* HfRuI4Br2 (space group C2/m, monoclinic): TPSSh (remark: doubtful: it includes the strain energy of another functional's geometry) formation energy referenced to the P-31m phases of HfRuI6 and HfRuBr6 1.260 meV atom⁻¹